DFT results

HfZrSi2C4 (space group P3m1) / DFT (r2SCAN) / lattice parameter a: 3.327 Å / cell parameter along the c axis: 11.03 Å / ρ: 5.873 g/cc / mean nearest-neighbor separation: 1.977 Å / mean bond length at the Zr site for 4-fold coordination: 2.136 Å
Cs2KNiF6 (110) surface (space group Fm-3m), 6.3 Å thick film / DFT (PBEsol) / ionization potential: 4.84 eV
MoSn3S4Te4 (space group Cm), neutral Mo interstitial, 24-atom cell / r²SCAN+SOC / electronic density of states near the Fermi level (within about 0.4 eV): 0.334 states/eV per atom
TaRu5Si4, (101) film, about 9 Å thick (on the ordered crystal's own axes), with Ir for the outermost Ru / MS1 / electron work function: 4.78 eV
Ca4Pt2Pd, (0001)-oriented film, around 8 Å in thickness, indices relative to the ordered structure's axes, outermost Ca exchanged for Mg / hybrid DFT (HSE06) / theoretical electronic band gap: 0.00 eV
Ge2Si3 (001) surface (space group C2/c), d_slab = 9.3 Å, hydrogen termination / WC / theoretical minimum vertical band gap: 1.823 eV
α-Rb2Te (010) surface (space group Pnma), 11.0 Å thick film / r²SCAN+D3(BJ)-ATM / γ_surf: 0.29 J/m^2
Ta2Se5 (space group Pmmn) / vdW-DF3-opt2 (remark: doubtful: it includes the strain energy of another functional's geometry) / formation enthalpy: -0.38 eV/atom
Sc3GaN4 (space group C2/m) / DFT (r2SCAN) / mean atomic volume: 10.9 A^3/atom
Mg2HgZnSe2S2 (space group C2) / WC / electron effective mass m*: 0.15 mₑ
Nb5Mo4 (110) surface (space group I4/mmm), 13.6 Å thick film / SevenNet-l3i5 (machine-learned potential) / γ_surf: 2.18 J/m^2
Zr2MnZn (space group P4/mmm) / DFT (r2SCAN) / lattice parameter a: 4.554 Å / cell parameter along the c axis: 3.307 Å